Relaxed structures from a DFT study of an As vacancy near the interface of pseudomorphic Al0.25Ga0.75As on GaAs(001)

They can include metastable forms and reference structures, such as a clean host or a free molecule. Learned potentials proposed many of the starting structures, and made any amorphous part.

A periodic cell (Al24As191Ga168, net moment 1 μB), relaxed in HSE06:
383
Lattice="11.3359 11.3359 0 -11.3359 11.3359 0 0 0 34.0223" pbc="T T T"
As 1.415 1.421 0.697
As -1.416 4.258 0.695
As 4.251 4.257 0.696
As -4.253 7.088 0.697
As 1.414 7.088 0.694
As 7.082 7.088 0.697
As -7.085 9.926 0.699
As -1.417 9.925 0.695
As 4.252 9.925 0.695
As 9.921 9.927 0.7
As -4.255 12.757 0.698
As 1.415 12.756 0.697
As 7.084 12.757 0.697
As -1.417 15.594 0.699
As 4.253 15.594 0.699
As 1.414 18.428 0.704
Ga 0.001 2.843 2.118
Ga -2.832 5.675 2.118
Ga 2.833 5.675 2.117
Ga -5.667 8.509 2.119
Ga 0.001 8.509 2.116
Ga 5.668 8.509 2.118
Ga -8.502 11.345 2.122
Ga -2.834 11.342 2.118
Ga 2.835 11.342 2.118
Ga 8.503 11.345 2.121
Ga -5.67 14.178 2.12
Ga 0 14.177 2.119
Ga 5.67 14.178 2.121
Ga -2.835 17.011 2.121
Ga 2.836 17.012 2.122
Ga 0.001 19.851 2.128
As -1.416 1.429 3.539
As -4.249 4.262 3.54
As 1.414 4.263 3.537
As -7.081 7.094 3.54
As -1.417 7.094 3.536
As 4.249 7.094 3.535
As -9.919 9.936 3.548
As -4.252 9.928 3.538
As 1.415 9.928 3.535
As 7.083 9.929 3.536
As -7.088 12.764 3.541
As -1.418 12.761 3.536
As 4.252 12.76 3.536
As -4.256 15.598 3.54
As 1.416 15.595 3.537
As -1.419 18.43 3.541
Ga 0.001 0.025 4.967
Ga -2.829 2.849 4.961
Ga 2.831 2.85 4.959
Ga -5.662 5.68 4.962
Ga 0.002 5.684 4.958
Ga 5.662 5.681 4.959
Ga -8.497 8.513 4.96
Ga -2.831 8.514 4.956
Ga 2.833 8.513 4.955
Ga 8.498 8.514 4.958
Ga -5.668 11.347 4.956
Ga 0 11.346 4.956
Ga 5.668 11.346 4.957
Ga -2.835 14.179 4.955
Ga 2.835 14.178 4.956
Ga 0 17.013 4.956
As 1.41 1.454 6.392
As -1.414 4.272 6.381
As 4.24 4.271 6.38
As -4.244 7.1 6.381
As 1.415 7.103 6.378
As 7.075 7.102 6.378
As -7.081 9.933 6.38
As -1.417 9.932 6.375
As 4.248 9.932 6.374
As 9.92 9.932 6.373
As -4.254 12.765 6.375
As 1.417 12.762 6.375
As 7.088 12.765 6.373
As -1.419 15.597 6.372
As 4.254 15.596 6.373
As 1.42 18.428 6.373
Ga 0.005 2.888 7.828
Ga -2.823 5.69 7.806
Ga 2.827 5.691 7.807
Ga -5.658 8.518 7.802
Ga 0.006 8.527 7.801
Ga 5.657 8.519 7.803
Ga -2.835 11.349 7.794
Ga 2.831 11.344 7.798
Ga -8.508 11.354 7.787
Ga 8.506 11.352 7.792
Ga -5.675 14.184 7.787
Ga -0.001 14.181 7.791
Ga 5.672 14.182 7.793
Ga -2.84 17.017 7.785
Ga 2.836 17.009 7.793
Ga 0.002 19.847 7.786
As -1.411 1.437 9.21
As -4.245 4.266 9.209
As -7.081 7.094 9.207
As -1.408 7.117 9.229
As 4.229 7.114 9.23
As -9.917 9.928 9.204
As -4.24 9.936 9.227
As 1.418 9.937 9.226
As 7.088 9.933 9.209
As -7.101 12.777 9.204
As -1.42 12.768 9.208
As 4.257 12.761 9.208
As -4.262 15.605 9.203
As 1.424 15.586 9.211
As -1.414 18.427 9.2
As 1.4 4.334 9.272
Ga 0.004 0.012 10.62
Ga -2.817 2.862 10.626
Ga 2.823 2.865 10.626
Ga -5.664 5.679 10.626
Ga 5.656 5.687 10.62
Ga -8.504 8.506 10.622
Ga 8.508 8.509 10.616
Ga -5.689 11.351 10.614
Ga -0.004 11.362 10.639
Ga 5.675 11.355 10.631
Ga -2.846 14.184 10.615
Ga 2.839 14.161 10.638
Ga 0.001 17.005 10.616
Ga 0.014 5.8 10.737
Ga -2.813 8.524 10.66
Ga 2.818 8.523 10.679
As 1.416 1.431 12.038
As 4.222 4.295 12.047
As -4.251 7.1 12.046
As -7.09 9.924 12.038
As -4.296 12.788 12.021
As 7.104 12.77 12.037
As -1.415 15.586 12.03
As 4.258 15.59 12.039
As -4.242 18.423 12.034
As 1.419 18.418 12.035
As -1.408 21.259 12.034
As -1.406 4.286 12.054
As 4.249 9.949 12.058
As -1.403 9.96 12.084
As 1.44 12.727 12.067
As 1.35 7.308 12.237
Ga 2.775 5.718 13.439
Ga 5.697 8.54 13.426
Ga 8.519 11.347 13.446
Ga -2.877 11.376 13.42
Ga -0.002 14.151 13.435
Ga -2.825 17.002 13.447
Ga 0.005 19.837 13.449
Ga 0.001 2.847 13.456
Ga -2.819 5.704 13.464
Ga -5.673 8.511 13.462
Ga -8.507 11.341 13.45
Ga -5.699 14.195 13.452
Ga 5.681 14.177 13.451
Ga 2.829 16.994 13.455
Ga 2.757 11.232 13.573
Ga 0.022 8.916 13.849
As 4.302 7.062 14.828
As -1.394 12.7 14.837
As 4.257 12.743 14.849
As -1.41 1.425 14.873
As -4.24 4.266 14.871
As 1.418 4.261 14.874
As -1.409 7.137 14.885
As -9.917 9.917 14.869
As -4.246 9.917 14.87
As 7.114 9.92 14.867
As -7.09 12.755 14.87
As -4.224 15.559 14.861
As 1.421 15.559 14.862
As -1.406 18.412 14.865
As 4.244 18.415 14.867
Ga 0.038 10.923 15.862
Ga 5.699 11.36 16.249
Ga -2.832 2.841 16.285
Ga 2.83 2.832 16.284
Ga -0.029 5.666 16.26
Ga -2.876 8.46 16.322
Ga -11.332 11.335 16.282
Ga -5.671 11.322 16.275
Ga -2.802 14.119 16.276
Ga 2.814 14.102 16.279
Ga -5.625 16.97 16.294
Ga 0.012 16.981 16.27
Ga 5.638 16.976 16.283
Ga -2.813 19.831 16.282
Ga 2.83 19.829 16.286
Ga 3.081 8.289 16.492
As 1.35 12.539 17.489
As -1.407 9.896 17.645
As 1.417 1.415 17.704
As -1.417 4.254 17.708
As -4.3 7.051 17.717
As 1.386 7.074 17.709
As -7.09 9.913 17.701
As 4.299 9.955 17.718
As -4.249 12.734 17.692
As 7.093 12.753 17.704
As 4.221 15.548 17.69
As -7.075 15.577 17.699
As -1.4 15.552 17.681
As -4.223 18.403 17.701
As 1.415 18.403 17.697
As -1.406 21.251 17.703
Ga 0.016 14.037 18.997
Ga -0.002 2.83 19.117
Ga 2.851 5.65 19.127
Ga -2.852 5.658 19.121
Ga -5.691 8.486 19.127
Ga -0.032 8.52 19.12
Ga 5.704 8.475 19.131
Ga -8.503 11.328 19.118
Ga -2.818 11.311 19.085
Ga 2.779 11.339 19.077
Ga 8.511 11.332 19.114
Ga -5.657 14.153 19.116
Ga 5.655 14.159 19.111
Ga -2.809 16.97 19.114
Ga 2.823 16.972 19.111
Ga 0.007 19.824 19.114
As 1.416 4.246 20.538
As -1.421 7.07 20.534
As 4.259 7.077 20.539
As -4.246 9.903 20.519
As 1.414 9.906 20.532
As 7.097 9.914 20.54
As -7.079 12.741 20.535
As -1.408 12.721 20.511
As 4.231 12.726 20.508
As 9.923 12.747 20.54
As 1.396 15.505 20.468
As -4.244 15.573 20.533
As 7.073 15.571 20.539
As -1.406 18.399 20.531
As 4.234 18.396 20.538
As 1.416 21.246 20.537
Al -5.659 11.319 21.942
Al -0.002 11.32 21.948
Al 5.653 11.323 21.938
Ga -2.82 14.147 21.937
Ga 2.825 14.15 21.934
Al 0.008 16.949 21.913
Al -0.003 5.662 21.953
Ga -2.839 8.491 21.95
Ga 2.832 8.494 21.954
Ga -8.494 14.16 21.953
Ga 8.496 14.159 21.954
Al -5.658 16.989 21.951
Al 5.66 16.991 21.952
Ga -2.823 19.818 21.952
Ga 2.828 19.82 21.954
Al 0.002 22.662 21.951
As 1.406 18.383 23.347
As -1.417 4.244 23.366
As -4.257 7.071 23.365
As 1.415 7.074 23.369
As -7.081 9.908 23.36
As -1.417 9.908 23.367
As 4.252 9.911 23.368
As -9.919 12.744 23.366
As -4.246 12.737 23.359
As 1.413 12.737 23.364
As 7.072 12.736 23.359
As -7.078 15.581 23.368
As -1.411 15.57 23.359
As 4.243 15.57 23.358
As -4.25 18.408 23.367
As -1.413 21.245 23.366
Ga 0 2.826 24.787
Ga -2.836 5.66 24.788
Ga 2.836 5.66 24.789
Ga -5.669 8.492 24.787
Ga -0.001 8.494 24.79
Ga 5.67 8.492 24.788
Ga -8.498 11.325 24.783
Ga -2.833 11.326 24.788
Ga 2.831 11.328 24.789
Ga 8.497 11.324 24.782
Ga -5.661 14.158 24.783
Ga 0.001 14.156 24.787
Ga 5.662 14.158 24.783
Ga -2.828 16.989 24.782
Ga 2.831 16.989 24.782
Ga 0.001 19.813 24.775
As 1.415 4.246 26.208
As -1.417 7.075 26.209
As 4.254 7.076 26.209
As -4.255 9.913 26.208
As 1.414 9.914 26.211
As 7.082 9.913 26.208
As -7.081 12.743 26.204
As -1.415 12.742 26.209
As 4.25 12.743 26.209
As 9.918 12.742 26.202
As -4.25 15.58 26.206
As 1.413 15.579 26.208
As 7.078 15.579 26.203
As -1.415 18.407 26.206
As 4.249 18.408 26.203
As 1.414 21.241 26.196
Al 0 5.663 27.625
Ga -2.835 8.497 27.626
Ga 2.835 8.497 27.627
Al -5.667 11.33 27.625
Al 0 11.331 27.628
Al 5.668 11.33 27.626
Ga -8.5 14.163 27.623
Ga -2.832 14.164 27.627
Ga 2.833 14.164 27.627
Ga 8.5 14.163 27.622
Al -5.665 16.997 27.624
Al 0.001 16.996 27.626
Al 5.666 16.997 27.622
Ga -2.833 19.83 27.624
Ga 2.833 19.83 27.622
Al 0 22.661 27.616
As -1.417 4.248 29.039
As -4.256 7.078 29.04
As 1.414 7.079 29.042
As -7.085 9.916 29.039
As -1.417 9.917 29.043
As 4.253 9.918 29.044
As -9.923 12.743 29.035
As -4.254 12.747 29.042
As 1.414 12.748 29.045
As 7.082 12.747 29.041
As -7.083 15.585 29.04
As -1.415 15.585 29.044
As 4.251 15.586 29.042
As -4.253 18.415 29.042
As 1.414 18.415 29.041
As -1.414 21.252 29.039
Ga 0 2.83 30.459
Ga -2.835 5.666 30.462
Ga 2.835 5.665 30.462
Ga -5.669 8.5 30.463
Ga 0 8.5 30.464
Ga 5.669 8.5 30.464
Ga -8.503 11.333 30.461
Ga -2.834 11.335 30.465
Ga 2.834 11.335 30.465
Ga 8.503 11.334 30.462
Ga -5.668 14.168 30.464
Ga 0 14.17 30.467
Ga 5.668 14.169 30.463
Ga -2.833 17.003 30.465
Ga 2.834 17.003 30.465
Ga 0.001 19.836 30.463
As -1.415 1.414 31.883
As -4.254 4.254 31.884
As 1.413 4.252 31.881
As -7.084 7.084 31.886
As -1.416 7.082 31.883
As 4.253 7.082 31.884
As -9.922 9.922 31.885
As -4.256 9.922 31.884
As 1.414 9.922 31.884
As 7.083 9.922 31.884
As -7.085 12.75 31.883
As -1.416 12.752 31.886
As 4.253 12.752 31.885
As -4.254 15.59 31.885
As 1.414 15.592 31.888
As -1.415 18.42 31.886
Al 0.001 0.003 33.303
Ga -2.833 2.837 33.3
Ga 2.834 2.836 33.3
Al -5.668 5.671 33.303
Al 0 5.67 33.3
Al 5.668 5.671 33.303
Ga -8.502 8.506 33.304
Ga -2.834 8.504 33.3
Ga 2.835 8.504 33.3
Ga 8.503 8.505 33.304
Al -5.669 11.339 33.303
Al 0 11.339 33.303
Al 5.669 11.339 33.303
Ga -2.835 14.173 33.303
Ga 2.835 14.174 33.303
Al 0.001 17.009 33.307

A periodic cell (Al24As191Ga168, charge -1), relaxed in HSE06:
383
Lattice="11.3359 11.3359 0 -11.3359 11.3359 0 0 0 34.0223" pbc="T T T"
As 1.415 1.415 0.704
As -1.417 4.253 0.7
As 4.253 4.252 0.702
As -4.253 7.083 0.7
As 1.415 7.083 0.698
As 7.084 7.084 0.702
As -7.087 9.922 0.707
As -1.416 9.92 0.698
As 4.252 9.922 0.698
As -4.254 12.752 0.702
As 1.415 12.753 0.698
As 7.083 12.753 0.7
As -1.416 15.591 0.702
As 4.253 15.589 0.7
As 1.415 18.421 0.704
As -1.413 21.256 0.707
Ga -0.002 2.835 2.126
Ga -2.834 5.668 2.126
Ga 2.833 5.669 2.124
Ga -5.667 8.502 2.127
Ga 0 8.502 2.122
Ga 5.666 8.503 2.123
Ga -8.506 11.337 2.135
Ga -2.833 11.336 2.123
Ga 2.833 11.337 2.122
Ga 8.5 11.337 2.127
Ga -5.668 14.17 2.129
Ga 0 14.17 2.124
Ga 5.668 14.171 2.126
Ga -2.835 17.005 2.129
Ga 2.835 17.004 2.126
Ga 0.003 19.838 2.135
As -1.42 1.42 3.547
As -4.252 4.252 3.547
As 1.415 4.253 3.543
As -7.081 7.082 3.547
As -1.414 7.084 3.542
As 4.25 7.086 3.542
As -4.247 9.918 3.544
As 1.416 9.92 3.541
As 7.079 9.922 3.544
As -1.415 12.751 3.542
As 4.249 12.753 3.542
As 1.416 15.587 3.543
As -9.92 9.92 3.562
As -7.083 12.753 3.551
As -4.252 15.588 3.55
As -1.419 18.421 3.551
Ga -2.837 2.836 4.973
Ga 2.832 2.838 4.968
Ga -5.666 5.667 4.974
Ga 0.002 5.67 4.968
Ga 5.664 5.672 4.969
Ga -8.488 8.501 4.976
Ga -2.826 8.504 4.968
Ga 2.833 8.504 4.966
Ga 8.493 8.505 4.968
Ga -5.66 11.334 4.97
Ga 0 11.335 4.967
Ga 5.659 11.335 4.969
Ga 11.321 11.338 4.978
Ga -2.83 14.167 4.968
Ga 2.832 14.169 4.967
Ga 0.001 17.001 4.969
As -1.415 4.253 6.388
As 4.246 4.258 6.389
As -4.238 7.084 6.387
As 1.418 7.088 6.385
As 7.074 7.094 6.389
As -7.054 9.907 6.399
As -1.409 9.917 6.389
As 4.242 9.922 6.389
As 9.887 9.931 6.399
As -9.917 12.749 6.383
As -4.24 12.745 6.389
As 1.416 12.752 6.385
As 7.072 12.756 6.387
As -1.413 15.58 6.389
As 4.248 15.585 6.388
As 1.415 18.426 6.383
Ga -0.001 2.829 7.805
Ga -2.824 5.674 7.818
Ga 2.83 5.679 7.819
Ga -5.616 8.506 7.84
Ga 0.014 8.507 7.819
Ga 5.652 8.506 7.822
Ga -8.492 11.326 7.794
Ga -2.819 11.333 7.821
Ga 2.819 11.332 7.819
Ga 8.45 11.333 7.84
Ga -5.666 14.169 7.794
Ga 0.003 14.16 7.819
Ga 5.658 14.165 7.818
Ga -2.837 17.006 7.794
Ga 2.835 17.01 7.805
Ga -0.011 19.849 7.794
As 1.423 4.238 9.223
As -4.251 4.251 9.219
As -7.073 7.092 9.216
As -1.394 7.083 9.238
As 4.233 7.106 9.247
As -9.919 9.919 9.21
As 1.417 9.919 9.249
As -7.063 12.727 9.204
As -1.399 12.733 9.247
As 9.906 12.747 9.216
As 4.227 12.756 9.238
As -4.251 15.587 9.207
As 1.41 15.601 9.223
As -1.44 18.447 9.204
As -4.165 9.893 9.282
As 6.998 9.945 9.283
Ga -5.648 5.688 10.638
Ga 5.663 5.666 10.626
Ga -8.492 8.511 10.63
Ga 8.464 8.514 10.632
Ga -5.63 11.325 10.632
Ga 11.326 11.328 10.63
Ga -8.491 14.134 10.615
Ga -2.83 14.173 10.626
Ga 8.481 14.151 10.638
Ga -0.012 17.041 10.615
Ga 0.003 5.649 10.654
Ga 2.828 8.522 10.71
Ga 0.005 11.317 10.71
Ga 2.83 14.19 10.654
Ga -2.689 8.516 10.763
Ga 5.522 11.323 10.763
As -1.422 4.221 12.047
As 7.027 7.124 12.049
As -7.063 9.917 12.043
As 9.896 9.922 12.043
As -9.918 12.736 12.04
As -4.194 12.714 12.049
As -7.044 15.517 12.017
As 4.255 15.618 12.047
As -1.458 15.658 12.017
As 1.416 18.439 12.04
As 1.442 7.034 12.072
As -4.215 7.091 12.06
As 7.048 12.748 12.06
As 1.391 12.805 12.072
As -1.172 9.825 12.271
As 4.005 10.013 12.271
Ga 2.879 5.587 13.417
Ga -0.045 14.251 13.417
Ga 0.001 2.811 13.466
Ga -2.811 5.656 13.467
Ga -5.634 8.514 13.469
Ga 5.567 8.531 13.457
Ga -8.491 11.326 13.454
Ga -2.733 11.307 13.456
Ga 8.467 11.325 13.469
Ga -5.626 14.127 13.453
Ga 5.644 14.183 13.466
Ga -2.876 17.047 13.453
Ga 2.833 17.028 13.466
Ga -0.011 19.849 13.454
Ga 0.44 8.4 13.889
Ga 2.393 11.439 13.888
As 4.214 7.042 14.849
As -1.381 12.797 14.849
As 1.417 4.227 14.871
As -4.251 4.251 14.879
As -1.381 7.042 14.893
As -7.069 7.104 14.873
As -9.919 9.919 14.871
As -4.197 9.919 14.871
As 7.03 9.919 14.871
As -7.069 12.735 14.87
As 9.902 12.735 14.873
As 4.214 12.797 14.892
As -4.251 15.587 14.863
As 1.417 15.612 14.871
As -1.434 18.44 14.869
Ga 2.394 8.399 15.854
Ga 0.439 11.439 15.853
Ga -0.045 5.587 16.325
Ga -5.626 5.711 16.289
Ga 5.644 5.655 16.275
Ga -8.491 8.513 16.289
Ga -2.733 8.531 16.287
Ga 8.467 8.514 16.273
Ga -5.633 11.325 16.272
Ga 5.566 11.307 16.285
Ga 11.324 11.326 16.287
Ga -8.503 14.147 16.277
Ga 8.46 14.128 16.29
Ga -2.811 14.183 16.276
Ga 2.878 14.251 16.326
Ga 0 17.028 16.276
As 4.006 9.826 17.471
As -1.171 10.014 17.47
As -1.457 4.181 17.725
As 1.391 7.033 17.67
As -4.195 7.123 17.693
As 7.047 7.09 17.681
As -7.062 9.923 17.699
As 9.896 9.917 17.699
As -9.921 12.735 17.702
As -4.215 12.747 17.681
As 7.026 12.714 17.692
As 1.441 12.804 17.669
As -7.08 15.557 17.695
As -1.422 15.619 17.695
As 4.292 15.658 17.725
As 1.417 18.439 17.702
Ga 0.006 8.522 19.031
Ga 5.522 8.515 18.978
Ga -2.687 11.324 18.978
Ga 2.827 11.317 19.031
Ga -0.012 2.798 19.127
Ga 2.831 5.649 19.089
Ga -2.83 5.666 19.116
Ga -5.629 8.515 19.11
Ga -8.492 11.328 19.111
Ga 8.463 11.325 19.109
Ga -5.648 14.15 19.104
Ga 0.004 14.19 19.087
Ga 5.663 14.173 19.116
Ga -2.856 17.024 19.104
Ga 2.845 17.041 19.127
Ga -0.011 19.847 19.112
As 1.409 4.239 20.522
As -4.253 4.253 20.538
As -7.061 7.11 20.54
As -1.396 7.105 20.497
As 4.23 7.081 20.506
As -9.921 9.921 20.534
As 1.414 9.922 20.496
As 6.996 9.895 20.461
As -4.164 9.95 20.46
As -7.072 12.744 20.529
As 4.235 12.732 20.497
As 9.897 12.725 20.54
As -1.391 12.756 20.506
As -4.253 15.588 20.526
As 1.422 15.603 20.522
As -1.429 18.426 20.528
Al -5.666 5.671 21.948
Al 0.002 5.678 21.923
Al 5.657 5.673 21.924
Ga -8.492 8.513 21.949
Ga -2.818 8.507 21.92
Ga 2.819 8.507 21.922
Ga 8.448 8.506 21.903
Al -5.617 11.331 21.903
Al 0.013 11.332 21.924
Al 5.652 11.333 21.921
Al 11.325 11.325 21.948
Ga -8.501 14.165 21.938
Ga -2.825 14.164 21.924
Ga 2.831 14.16 21.923
Ga 8.498 14.168 21.948
Al -0.002 17.01 21.937
As -7.052 9.934 23.342
As 9.889 9.91 23.342
As 1.412 1.411 23.357
As -1.411 4.26 23.352
As 4.25 4.255 23.353
As -4.242 7.092 23.351
As 1.413 7.085 23.355
As 7.069 7.08 23.354
As -1.407 9.924 23.352
As 4.244 9.918 23.351
As 1.415 12.75 23.356
As 7.071 12.743 23.352
As -4.242 12.752 23.353
As -1.413 15.587 23.353
As 4.248 15.583 23.352
As 1.416 18.423 23.356
Ga 0.001 2.838 24.774
Ga -2.83 5.672 24.774
Ga 2.832 5.67 24.775
Ga -5.66 8.505 24.773
Ga 0.001 8.504 24.776
Ga 5.659 8.503 24.774
Ga -8.488 11.338 24.766
Ga -2.826 11.335 24.774
Ga 2.833 11.335 24.776
Ga 8.493 11.334 24.774
Ga -5.665 14.171 24.768
Ga 0.001 14.169 24.775
Ga 5.663 14.167 24.774
Ga -2.837 17.003 24.769
Ga 2.832 17.001 24.774
Ga -0.015 19.837 24.765
As -4.254 4.254 26.195
As 1.415 4.254 26.202
As -7.081 7.084 26.194
As -1.413 7.085 26.203
As 4.25 7.082 26.203
As -9.921 9.922 26.183
As -4.249 9.924 26.201
As 1.414 9.922 26.204
As 7.077 9.919 26.201
As 4.251 12.75 26.203
As -7.079 12.754 26.198
As -1.413 12.752 26.203
As 9.918 12.751 26.194
As -4.254 15.589 26.198
As 1.414 15.589 26.202
As -1.419 18.416 26.198
Al 0.003 0 27.609
Ga -2.835 2.835 27.614
Ga 2.835 2.835 27.617
Al -5.668 5.669 27.614
Al 0 5.669 27.62
Al 5.668 5.668 27.618
Ga -2.833 8.503 27.619
Ga 2.833 8.502 27.62
Ga 8.499 8.501 27.616
Al -5.667 11.337 27.617
Al 0 11.337 27.621
Al 5.666 11.336 27.62
Ga -2.835 14.171 27.617
Ga 2.833 14.17 27.619
Al -0.002 17.004 27.617
Ga 2.83 19.838 27.608
As 1.414 1.414 29.035
As -1.416 4.252 29.037
As 4.253 4.253 29.039
As -4.254 7.083 29.037
As 1.414 7.083 29.041
As 7.083 7.083 29.039
As -7.086 9.921 29.032
As -1.416 9.922 29.041
As 4.253 9.921 29.041
As 9.923 9.922 29.032
As -4.254 12.752 29.039
As 1.415 12.752 29.041
As 7.083 12.752 29.037
As -1.416 15.59 29.039
As 4.253 15.591 29.037
As 1.414 18.421 29.035
Ga 0 2.833 30.459
Ga -2.835 5.668 30.459
Ga 2.834 5.668 30.462
Ga -5.671 8.503 30.458
Ga -0.001 8.502 30.462
Ga 5.669 8.502 30.463
Ga -8.503 11.336 30.459
Ga -2.836 11.337 30.463
Ga 2.834 11.337 30.462
Ga 8.504 11.336 30.458
Ga -5.669 14.17 30.462
Ga -0.001 14.172 30.462
Ga 5.668 14.171 30.459
Ga -2.834 17.005 30.462
Ga 2.833 17.006 30.459
Ga 0 19.839 30.459
As -1.414 1.414 31.885
As -4.254 4.254 31.884
As 1.414 4.252 31.884
As -7.084 7.085 31.884
As -1.416 7.082 31.884
As 4.254 7.082 31.885
As -9.922 9.922 31.884
As -4.257 9.922 31.884
As 1.414 9.922 31.885
As 7.086 9.922 31.884
As -7.084 12.75 31.884
As -1.416 12.752 31.885
As 4.254 12.752 31.884
As -4.254 15.59 31.886
As 1.414 15.592 31.884
As -1.414 18.42 31.884
Al 0 0 33.307
Ga -2.834 2.834 33.302
Ga 2.833 2.833 33.305
Al -5.669 5.669 33.303
Al -0.001 5.668 33.303
Al 5.668 5.668 33.306
Ga -8.503 8.504 33.306
Ga -2.836 8.502 33.302
Ga 2.834 8.502 33.302
Ga 8.504 8.503 33.306
Al -5.671 11.336 33.307
Al -0.001 11.337 33.303
Al 5.669 11.337 33.303
Ga -2.835 14.171 33.305
Ga 2.834 14.172 33.302
Al 0 17.006 33.306
